Compound; Case; Method; Remark; Indium-115 quadrupolar coupling C_Q [MHz]
amorphous InGaZnO4; "In atom (bonded to 5 O; to 6 O without the defect; 2.46 Å from the defect) at an O vacancy holding one H (charge -1; as H on metal; the missing O was bonded to 2 In and 2 Zn; nearest metals In at 2.0 Å, Zn at 2.0 Å, In at 2.5 Å, Zn at 2.8 Å and Ga at 3.6 Å)"; LAK on r2SCAN geometries; "such values missed their lab check, which had only other elements; a learned potential made the glass; it may ionize in a larger cell; metals trap two of the electrons, and in HSE06 such forms are almost never as stable as charge +1; the sign means little, as η is near 1"; 242